Calculated properties

compound	space group	system	theory	remark	result
c-Si	-	Sb–Te complex (Sb_Si–Te_Si), spin magnetic moments of 0 and 1 μB in charge states +1 and 0, respectively	DFT (r2SCAN)	it has rearranged away from the named sites; depends on the cell's size; such energies were too low in their lab check	E_opt (vertical), electron photoionization to the conduction band from charge 0 0.10 eV; Eem for hole capture at q = 0 (vertical, if radiative) 0.68 eV; vertical photoionization energy for hole emission from charge state +1 0.73 eV
monoclinic Ga2O3	-	substitutional Mo impurity at the Ga site, 6-fold O-coordinated Ga site, mean distance 2.00 Å, total magnetic moment 2 μB for q = +1 and 3 μB for q = 0	DFT (r2SCAN)	such energies were too low in their lab check	E_opt (vertical), electron photoionization to the conduction band from charge 0 1.55 eV
hafnium zirconium oxide (HfZrO4)	Pc	N interstitial defect, spin magnetic moments of 0 and 1 μB in charge states +1 and 0, respectively	hybrid DFT (HSE06)	such energies were too low in their lab check	E_opt (vertical), electron photoionization to the conduction band from charge 0 5.13 eV
zinc-blende InP	F-43m	In on P's site, net spin 1 μB at charge -1 and 0 μB at charge -2	HISS	such values missed their lab check	E_opt (vertical), electron photoionization to the conduction band from charge -2 0.52 eV; Eem for hole capture at q = -2 (vertical, if radiative) 1.21 eV
rutile TiO2	-	substitutional Hg impurity at the Ti site, M_tot = 0 μ_B at q = 0, M_tot = 1 μ_B at q = -1, metastable state at q = 0	hybrid DFT (HSE06)	one charge is never the lowest (negative U); depends on the cell's size; the host also self-traps holes; such energies were too low in their lab check	vertical photoionization energy for hole emission from charge state 0 1.84 eV
rutile SnO2	-	vacancy on the O sublattice, spin magnetic moments of 0 and 1 μB in charge states +2 and +1, respectively	hybrid DFT (HSE06)	such energies were too low in their lab check	E_opt (vertical), electron photoionization to the conduction band from charge +1 1.35 eV; Eem for hole capture at q = +1 (vertical, if radiative) 1.51 eV
hexagonal La2O3	-	substitutional C impurity at the La site, spin magnetic moments of 0 and 1 μB in charge states +1 and 0, respectively	HISS	one charge is never the lowest (negative U); such values missed their lab check	E_opt (vertical), electron photoionization to the conduction band from charge 0 1.69 eV
beta-Si3N4	-	C–Ge complex (C_Si–Ge_Si), M_tot = 0 μ_B at q = 0, M_tot = 1 μ_B at q = -1, metastable state at q = 0	DD-r²SCAN	such values missed their lab check	E_opt (vertical), electron photoionization to the conduction band from charge -1 4.00 eV; Eem for hole capture at q = -1 (vertical, if radiative) 2.95 eV